chalcopyrite CuAlS2: theory against experiment

Density. Calculations give 3.66 g/cm³ with DFT (LDA), 3.58 g/cm³ with HSE06+D3, 3.44 g/cm³ with DFT-HSE06, 3.5 g/cm³ with DFT-r2SCAN, 3.52 g/cm³ with SCAN, 3.49 g/cm³ with r²SCANh, 3.54 g/cm³ with HSEsol, 3.552 g/cm³ with DFT-PBEsol, 3.419 g/cm³ with DFT-PBE and 3.53 g/cm³ with r²SCAN+rVV10. Measurements give 3.47 g/cm³ (chalcopyrite) and 3.45 g/cm³.